Q: What does HISS give for GeSn9 [R3m] (+1.5% biaxial strain in the (0001) plane)?
A: The DOS near EF (about ±0.2 eV) is 0.038 states/eV per atom, the strain energy is 5.167 meV atom⁻¹ and the average in-plane stress (tensile positive) is 1.626 GPa.